HfZrTi2N4 (space group R-3m), W substituting for Hf, 1 in 4
functional: DFT-r2SCAN
substitution energy: 3.65 eV

Au3Al2 (space group R-3m)
functional: optB88-vdW
density of states within about 0.4 eV of the Fermi level: 0.319 states/eV per atom

Al5N3As2 (space group C2)
functional: MS-PBEl
energy of formation: -0.79 eV/atom

RuPt8 (space group I4/mmm)
functional: DFT-PBEsol
volume: 14.8 Å³/atom

Y2IrSi (space group Amm2), (010) slab, 4.1 Å film
functional: DFT-HSE06
remark: doubtful: it includes the strain energy of another functional's geometry
surface energy: 1.36 J/m2

NaLuPo2 (space group R-3m), (11-20) slab, 4.4 Å film
functional: PBEsol+D3
remark: doubtful: it includes the strain energy of another functional's geometry
surface energy: 0.59 J/m2

Au4GaSnSb2 (space group I4/mmm), neutral V_Ga, 32-atom cell, from the pure elements
functional: SevenNet-0 (machine-learned potential)
defect formation energy: 0.30 eV

Al2SnTe (space group I-42d), neutral Al_Te, 32-atom cell
functional: DFT-r2SCAN
mean outward shift of the defect site's first shell of neighbours: -0.104 Å
largest shift of a host atom: 0.105 Å

HgZn2SeTe2 (space group Pm)
functional: DFT-HSE06
computed widest gap near the Fermi level: 0.942 eV
computed gap between filled and empty levels: 0.942 eV

CeTeCl, (001)-oriented film, about 8 Å thick, with Se for the outermost Te
functional: LDA (VWN)
computed band gap: 0.00 eV

YH2Cl (space group P6/mmm), (11-20) slab, 7.6 Å film
functional: DFT (LDA)
remark: doubtful: it includes the strain energy of another functional's geometry
surface energy: 0.68 J/m2

TiPt3, (100)-oriented film, about 8 Å thick
functional: v2-sregTM
density of states within about 0.2 eV of the Fermi level: 0.844 states/eV per atom

Hf2Ta3NbC6 (space group P-1), neutral Ta_Hf, 24-atom cell
functional: DFT-HSE06
density of states within about 0.4 eV of the Fermi level: 0.247 states/eV per atom

Mg2MnRh3 (space group P4/mmm), Cd_Mg, 1 in 8
functional: DFT-r2SCAN
density of states within about 0.4 eV of the Fermi level: 0.680 states/eV per atom
spin polarisation near the Fermi level: -0.32 %
net spin moment of the cell: 0.108 μB
largest spin moment on one atom: 3.980 μB

YAu3 (space group Pmmn), (001) slab, 10.2 Å film
functional: MVS
density of states within about 0.2 eV of the Fermi level: 0.458 states/eV per atom

arsenic(III) selenide (As2Se3) (space group C2/m), Na_As (6-fold site), 1 in 12
functional: rVV10
computed widest gap near the Fermi level: 0.619 eV
computed gap between filled and empty levels: 0.000 eV
expt.: undoped As2Se3 (amorphous): optical gap = 1.76 eV (298 K, Tauc gap)